Simulation summary

* near-interface Si dangling bond backed by three O, SiO<sub>2</sub> on Si<sub>0.75</sub>Ge<sub>0.25</sub>(001) strained to Si, 3.6 Å into the amorphous SiO2 from interface 2, total charge 0, reaction: Si-F + H2O → Si-OH + HF: r²SCAN + harmonic transition-state theory (remark: one path at one site in one model; the products have a lower arrangement; only H's modes are counted; no tunnelling; not checked against measurements) kinetic isotope effect on the reverse rate, hydrogen over deuterium (at 125 °C) 3.0, kinetic isotope effect on the reverse rate, hydrogen over deuterium (at 400 °C) 2.1
* a regular C-C bond near the interface of SiO2 on the polar faces of 4H-SiC (model 4), 1.1 Å into the 4H-SiC from interface 1, the Si face, (0001), of 4H-SiC against SiO2, total charge +1, reaction: among the atoms of C-H-C, a step that breaks C-H and forms C-C and O-H: r²SCAN + harmonic transition-state theory (remark: one path at one site in one model; a more direct path may be much lower; the products have a lower arrangement; only H's modes are counted; no tunnelling; not checked against measurements) kinetic isotope effect on the reverse rate, hydrogen over deuterium (at 125 °C) 3.7, kinetic isotope effect on the reverse rate, hydrogen over deuterium (at 400 °C) 2.2
* near-interface oxygen vacancy in a-HfO<sub>2</sub>/a-In<sub>2</sub>O<sub>3</sub>, 0.7 Å into the amorphous HfO2 from interface 2, total charge 0, reaction: the O vacancy + H2 → 2 H on its cations: r²SCAN + harmonic transition-state theory (remark: one path at one site in one model; the H2 is bound to the site; more than one step, with one saddle converged; only H's modes are counted; no tunnelling; not checked against measurements) kinetic isotope effect on the reverse rate, hydrogen over deuterium (at 125 °C) 2.0, kinetic isotope effect on the reverse rate, hydrogen over deuterium (at 400 °C) 1.6
* silicon dangling bond back-bonded to three silicon atoms near the interface of SiO<sub>2</sub> with Si(001), 0.7 Å into the Si from interface 2, total charge +1, reaction: Si-H + H on an anion → bare Si + H2: r²SCAN + harmonic transition-state theory (remark: one path at one site in one model; only H's modes are counted; no tunnelling; the same calculation in HSE06 missed its lab check) kinetic isotope effect on the reverse rate, hydrogen over deuterium (at 125 °C) 1.9, kinetic isotope effect on the reverse rate, hydrogen over deuterium (at 400 °C) 2.0
* N dangling bond (backed by two Si) near the interface of Si<sub>3</sub>N<sub>4</sub> on Si(001), 4.3 Å into the amorphous Si3N4 from interface 2, total charge 0, reaction: N• + H2 → N-H + H: r²SCAN + harmonic transition-state theory (remark: one path at one site in one model; only H's modes are counted; no tunnelling; not checked against measurements) kinetic isotope effect on the reverse rate, hydrogen over deuterium (at 125 °C) 2.6, kinetic isotope effect on the reverse rate, hydrogen over deuterium (at 400 °C) 2.0